r²SCAN+rVV10 predicts that Ba2 Bi2 Cd1 (Cmc2_1, orthorhombic) has a bulk modulus of 30 GPa.
r²SCAN+rVV10 gives Cr1 P2 Se6 (R3, rhombohedral) a bulk modulus of 23 GPa.
DFT-r2SCAN predicts that Al2 Ga1 Ir1 (Cmcm, orthorhombic) has a bulk modulus of 131 GPa.
DFT-r2SCAN predicts that Ga1 La2 Rh2 (C2/c, monoclinic) has a bulk modulus of 90 GPa.
DFT-r2SCAN gives Co2 Na5 S5 (I4mm, tetragonal) a bulk modulus of 32 GPa.
r²SCAN+rVV10 predicts that Al2 Sb4 Sr3 (C2/c, monoclinic) has a bulk modulus of 40 GPa.
DFT-r2SCAN predicts that K7CaY2B15O30 (R32) has a bulk modulus of 42 GPa.
DFT-r2SCAN predicts that Au1 Ca4 In3 (P4/mmm, tetragonal) has a bulk modulus of 42 GPa.